Calculated properties

formula & space group & system & functional & remark & formation energy [eV/atom] \\
\hline
Ba$_{2}$SnP$_{2}$ & P2$_{1}$/c & - & PET-MAD-S 1.6 (machine-learned potential) & - & -1.00 \\
wolframite-type GaTaO$_{4}$ & - & - & optB88-vdW & doubtful: it includes the strain energy of another functional's geometry & -2.67 \\
Sb$_{2}$WO$_{6}$ & C2/m & - & GGA-PBEsol & - & -1.70 \\
CsYLuBr$_{7}$ & Amm2 & - & HSE & - & -2.08 \\
Ru2RhAl3 & P-3m1 & - & PET-OMat-S (machine-learned potential) & - & -0.81 \\
ordered Cd$_{0.2}$Hg$_{0.8}$S$_{0.4}$Se$_{0.6}$ & Imm2 & - & PET-OMat-S+D3(BJ) (machine-learned potential) & - & -0.24 \\
SiBiTe3 & P-31m & sheet, 1 layer & SevenNet-0+D3(BJ) (machine-learned potential) & - & -0.09 \\
Li$_{4}$Ba$_{4}$Bi$_{3}$Sb & I4mm & - & vdW-DF2 & doubtful: it includes the strain energy of another functional's geometry & -0.94 \\
MgHfNiZn & F-43m & - & HSE & doubtful: it includes the strain energy of another functional's geometry & -0.22 \\
TlSe-type In$_{0.5}$Ga$_{0.5}$Se & I4/mcm & - & DFT-LDA & - & -0.51 \\
La$_{6}$Co$_{2}$Pd & P-31m & - & PET-OMat-S (machine-learned potential) & - & -0.22 \\
HfCoPt$_{2}$ & P4/mmm & - & TM & - & -0.83 \\
HfTi$_{2}$Mo$_{9}$ & Immm & - & GGA-PBEsol & - & -0.12 \\
AuAgSb & F-43m & - & r²SCAN & - & -0.01 \\
Cd$_{4}$OSe$_{2}$S & Pc & - & SevenNet-l3i5+D3(BJ) (machine-learned potential) & - & -0.69 \\
Hf$_{2}$VS$_{3}$Se$_{3}$ & Cm & - & rVV10 & - & -1.22 \\
Ba2Sr2PBr5 & Immm & - & HSE & - & -2.17 \\
Sc$_{3}$ZnGa$_{3}$Ge$_{2}$ & P-62m & - & r²SCAN & - & -0.59 \\
ZnHfN$_{2}$ & P3m1 & - & MS0 & doubtful: it includes the strain energy of another functional's geometry & -1.02 \\
Al$_{7}$P$_{4}$Sb$_{2}$As & P1 & - & vdW-DF2 & - & -0.65 \\
ZrMoSi & Pnma & - & DFT-LDA & doubtful: it includes the strain energy of another functional's geometry & -0.76 \\
BaRuO$_{4}$ & I4$_{1}$/a & - & r²SCAN & not the ground state & -1.85 \\
Co4GaSe8 & F-43m & - & GGA-PBEsol & - & -0.37 \\
YAuSi & Pnma & - & r²SCAN & doubtful: it includes the strain energy of another functional's geometry & -0.88 \\
LaLuO$_{3}$ & P3m1 & - & SevenNet-0 (machine-learned potential) & - & -3.51 \\
LaInPo$_{2}$ & Amm2 & - & r2SCAN+rVV10+SOC & doubtful: it includes the strain energy of another functional's geometry & -1.00 \\
TiV$_{3}$In$_{2}$ & Amm2 & - & PET-OMat-S (machine-learned potential) & - & 0.04 \\
La$_{2}$Cu$_{6}$P$_{3}$ & P-62m & - & HSE & doubtful: it includes the strain energy of another functional's geometry & -0.68 \\
Cs4Ac3YTe8 & C2/m & - & MACE-MPA-0 (machine-learned potential) & - & -1.50 \\
HfIr$_{2}$In & I4/mmm & - & r2SCAN+D3(BJ)+SOC & doubtful: it includes the strain energy of another functional's geometry & -0.75 \\
SnGe$_{4}$Si & I-4m2 & - & PET-OMat-S (machine-learned potential) & - & 0.05 \\
Hf$_{6}$In$_{5}$Sb & Cmmm & - & AM05 & doubtful: it includes the strain energy of another functional's geometry & -0.21 \\